{"formula": "Ir3Pb4", "sg": "R-3m", "xc": "MACE-MPA-0 (machine-learned potential)", "minimum optical phonon frequency ω_min at the Γ point (imaginary modes negative) [1/cm]": 56.10}
{"formula": "AgZnIn2", "sg": "R-3m", "xc": "PBEsol", "minimum optical phonon frequency ω_min at the Γ point (imaginary modes negative) [1/cm]": 51.20}
{"formula": "Au2CdGeS4", "sg": "I-42m", "xc": "PET-MAD-S 1.6 (machine-learned potential)", "minimum optical phonon frequency ω_min at the Γ point (imaginary modes negative) [1/cm]": -47.28}
{"formula": "ordered LuTe0.5S0.5", "sg": "P6_3/mmc", "xc": "PET-OMat-S (machine-learned potential)", "minimum optical phonon frequency ω_min at the Γ point (imaginary modes negative) [1/cm]": 57.71}